Simulation summary

GLLB-SC run on TiRuAl2 (#216), +2.25% biaxial strain in the (111) plane, other dimensions held finished: theoretical band gap = 0.73 eV
HSE12s run on ScPtCuSn (#216), on the lattice of ScPtCuGa finished: theoretical band gap = 0.00 eV